Task: estimate the r²SCAN result for Co4NiPtGa6 [I4/mmm] (at 15 GPa).
Answer: frequency of the lowest Γ-point optical mode (negative values denote imaginary frequencies) 85.78 cm⁻¹

Q: What does MACE-MPA-0 (machine-learned potential) give for Co2 Hf1 Zn1 Zr1 [Imm2] (+0.75% axial strain in the [010] direction)?
A: The frequency of the lowest Γ-point optical mode (negative values denote imaginary frequencies) is 107.0 cm⁻¹.

Q: What does PBEsol give for Cd1 Hg1 S4 Zn2 [I$\bar{4}$] (lattice parameters set to CdHgZn$_{2}$Se$_{4}$ values)?
A: The frequency of the lowest Γ-point optical mode (negative values denote imaginary frequencies) is 44.87 cm⁻¹.

Task: estimate the PBEsol result for D022 NbAl$_{3}$.
Answer: frequency of the lowest Γ-point optical mode (negative values denote imaginary frequencies) 173.8 cm⁻¹

Task: estimate the r²SCAN result for B1 Ba1 Cd1 F1 O3 [P$\bar{6}$] (lattice parameters set to BaZnBO$_{3}$F values).
Answer: frequency of the lowest Γ-point optical mode (negative values denote imaginary frequencies) 76.40 cm⁻¹, mean electronic dielectric constant ε$_{∞}$ 3.074, long-wavelength index of refraction (isotropic average) 1.753 and optical birefringence (extraordinary minus ordinary) -0.045

Task: estimate the r²SCAN result for Cd1 F6 Si1 [R$\bar{3}$] (+2% (10$\bar{1}$0) biaxial strain, out-of-plane dimension fixed).
Answer: frequency of the lowest Γ-point optical mode (negative values denote imaginary frequencies) 109.9 cm⁻¹

Task: estimate the PET-OMAD-S (machine-learned potential) result for Cd1 Pb3 S1 Te3 [Amm2].
Answer: frequency of the lowest Γ-point optical mode (negative values denote imaginary frequencies) 24.68 cm⁻¹, average lattice thermal conductivity at 300 K 1.005 W m⁻¹ K⁻¹ and average lattice thermal conductivity of the isotopically pure crystal at 300 K 1.009 W m⁻¹ K⁻¹

Q: What does r²SCAN+D3(BJ)-ATM give for B2 Nb1 O6 Rb1 [R$\bar{3}$]?
A: The frequency of the lowest Γ-point optical mode (negative values denote imaginary frequencies) is 32.31 cm⁻¹, the mean electronic dielectric constant ε$_{∞}$ is 3.468, the long-wavelength index of refraction (isotropic average) is 1.862 and the optical birefringence (extraordinary minus ordinary) is -0.315.
Experimentally, B2 Nb1 O6 Rb1 (phase not stated) has a refractive index of 1.757 (at 589 nm, least principal value).

Task: estimate the rVV10 result for Se3 Sn1 Te3 Zr2 [P3m1].
Answer: frequency of the lowest Γ-point optical mode (negative values denote imaginary frequencies) 12.72 cm⁻¹

Task: estimate the r²SCAN+D3(BJ) result for Ge2 S4 Se6 Sn3 [P3m1].
Answer: frequency of the lowest Γ-point optical mode (negative values denote imaginary frequencies) 13.49 cm⁻¹

Q: What does PET-OMat-S (machine-learned potential) give for Ba1 Mg3 N4 Sn1 [Cm]?
A: The frequency of the lowest Γ-point optical mode (negative values denote imaginary frequencies) is 63.80 cm⁻¹.

Task: estimate the PBEsol result for Al6 As1 P3 Sb2 [P3m1] (+0.5% axial strain in the [0001] direction).
Answer: frequency of the lowest Γ-point optical mode (negative values denote imaginary frequencies) 36.02 cm⁻¹, average lattice thermal conductivity at 300 K 16.16 W m⁻¹ K⁻¹, κ$_{L}$ (⊥ c, 300 K) 21.07 W m⁻¹ K⁻¹ and average lattice thermal conductivity of the isotopically pure crystal at 300 K 16.23 W m⁻¹ K⁻¹